Calculated properties

crystal  symmetry  case  functional  largest shift of a host atom [Å]
VTa₂TiSi₈  #5  neutral H interstitial defect (Hᵢ), periodic cell with 36 atoms  DFT-r2SCAN  0.259
MoTiW₂Te₈  #187  neutral O interstitial defect (Oᵢ), periodic cell with 36 atoms  r2SCAN+rVV10  0.126